rVV10 predicts that monoclinic Mg4S3Te (space group Cm) (remark: doubtful: it includes the strain energy of another functional's geometry) has a formation enthalpy of -1.36 eV/atom.
RPA@r2SCAN predicts that Ti3SeS5 (space group P31m) has a formation enthalpy of -1.45 eV/atom.
PET-OMAD-S (machine-learned potential) gives monoclinic AlAu2Cd (space group Cm) a formation enthalpy of -0.23 eV/atom.
PET-MAD-S 1.6 (machine-learned potential) gives rhombohedral Se6Sn2Zr (space group R-3) (remark: doubtful: it includes the strain energy of another functional's geometry) a formation enthalpy of -0.77 eV/atom.